At the GGA-PBEsol level, MoP2 (Cmc21) shows a minimum eigenvalue of the electron-phonon resistivity tensor ρ_e-ph at 300 K of 29.69 uOhm cm, a maximum-to-minimum directional resistivity ratio of 1.96, an electron-phonon resistivity at 77 K in the Ziman approximation of 2.92 uOhm cm, a phonon-limited temperature coefficient of resistivity α (300 K) of 0.43 % per K, a Drude scattering time τ at 300 K of 29.2 fs and a ħω_p (PBEsol) of 2.02 eV.
According to GGA-PBEsol, NaCa3N (R3m) has a minimum eigenvalue of the electron-phonon resistivity tensor ρ_e-ph at 300 K of 7.42 uOhm cm, a maximum-to-minimum directional resistivity ratio of 26.71, an electron-phonon resistivity at 77 K in the Ziman approximation of 1.75 uOhm cm, a phonon-limited temperature coefficient of resistivity α (300 K) of 0.37 % per K, a Drude scattering time τ at 300 K of 50.7 fs and a ħω_p (PBEsol) of 2.97 eV.
According to GGA-PBEsol, Zr2SiSb3 (P-4m2) has a minimum eigenvalue of the electron-phonon resistivity tensor ρ_e-ph at 300 K of 19.58 uOhm cm, a maximum-to-minimum directional resistivity ratio of 4.99, an electron-phonon resistivity at 77 K in the Ziman approximation of 4.05 uOhm cm, a phonon-limited temperature coefficient of resistivity α (300 K) of 0.37 % per K, a Drude scattering time τ at 300 K of 16.3 fs and a ħω_p (PBEsol) of 3.35 eV.
At the GGA-PBEsol level, Na2AlSi (P4/nmm) shows a minimum eigenvalue of the electron-phonon resistivity tensor ρ_e-ph at 300 K of 10.79 uOhm cm, a maximum-to-minimum directional resistivity ratio of 10.41, an electron-phonon resistivity at 77 K in the Ziman approximation of 2.63 uOhm cm, a phonon-limited temperature coefficient of resistivity α (300 K) of 0.36 % per K, a Drude scattering time τ at 300 K of 35.3 fs and a ħω_p (PBEsol) of 3.00 eV.